## Ba8Bi3PI4 (R-3m, No. 166)
r2SCAN+rVV10 results
distance to the convex hull: 13 meV per atom
cohesive energy of the solid: 3.78 eV/atom
density: 5.27 g cm⁻³
ΔE_f with SOC: -1.588 eV/atom